## gaseous CuC8H17N2 in the saturated vapor over solid Cu2(iPr-amd)2, crystal of discrete molecules packed in C2/c, 4 f.u. in the primitive cell
r2SCAN-D4//rev-vdW-DF2 results
remark: the same calculation in rev-vdW-DF2 missed its lab check on differences between like compounds; melting and decomposition are ignored; this method overstates metal-organics' vapor pressures, on average over tenfold; a very soft mode may overstate the entropy and pressure
mole fraction (at the temperature where the vapor pressure is 1 Torr): 1.2e-20